B20 ruthenium monosilicide, Ar interstitial (Ar<sub>i</sub>)
functional: DD-RSH-CAM
remark: this charge state isn't settled
nearest-neighbor Ar-Ru distance (charge state -1): 2.17 angstrom
nearest-neighbor Ar-Ru distance (charge state -2): 2.17 angstrom